Calculations on Be on Ga's site next to P on N's site in wurtzite GaN in P63mc (charge +1) with r2SCAN yield a q_Bader(N) averaged over 2 atoms 4.2 Å from the defect center of -1.59 e, a QTAIM charge of a single N atom 4.3 Å away from the defect centre of -1.59 e and a QTAIM charge of a single N atom 5.2 Å away from the defect centre of -1.59 e.